Computed values

Hf1 S10 Ti4 (C2/m, #12), (001)-plane biaxial strain: +0.8% | LDA | calculated band gap: 0.0 eV
Bi1 Se4 Tl2 Y1 (P2/m, #10) | PBEsol | calculated band gap: 0.3 eV
PbSnSSe (R-3m) | HSE03 (remark: doubtful: the gap is so narrow that the bands may be crossed or inverted) | calculated band gap: 0.1 eV
B2 potassium hydride, +2.4% biaxial strain in (001), no Poisson relaxation | HSE06 | calculated band gap: 3.1 eV
InAl2NP2 (I-4m2) | PBEsol | calculated band gap: 0.3 eV
Al4 P3 Sb1 (Amm2, #38), uniaxially strained by -3.6% along [100] | B3PW91 | calculated band gap: 0.9 eV
Li1 Pt1 Ti1 Tl1 (F-43m, #216) | PBEsol+DMFT | calculated band gap: 0.8 eV
LiScAuAl (F-43m) | HSE12s | calculated band gap: 0.5 eV
Cd1 Se2 Sn2 Te1 (P3m1, #156), (0001)-plane biaxial strain: -3% | MS2 | calculated band gap: 0.0 eV
Ca1 Mg3 N4 Sn1 (Cm, #8) | DD-r2SCANH | calculated band gap: 2.5 eV
C2 S1 Si1 V4 (P-6m2, #187) | HSE06 | calculated band gap: 0.0 eV
Ir3Pt (R-3m) | WC | calculated band gap: 0.0 eV